Computed values

crystal	system	functional	result
[Cr(C4H4O6)(H2O)4]+ (solvent: water)	octahedral, quartet, ligand bound by 1 alcohol O and 1 carboxyl O, protonated at alcohol O and carboxyl O; ligand, in any protonation state: L-tartrate	B3LYP-D4/C-PCM with no outer waters	O–H bond length of the H with the most positive partial charge 0.972 Å; zero point energy EZP 510.8 kJ mol⁻¹; CN of Cr 6
[Sn(C5H7O2)(H2O)2]+ (solvent: water)	distorted seesaw, singlet, ligand bound by 2 carbonyl O; ligand, in any protonation state: acetylacetonate	B3LYP-D4/C-PCM with no outer waters	O–H bond length of the H with the most positive partial charge 0.972 Å; zero point energy EZP 416.4 kJ mol⁻¹; CN of Sn 4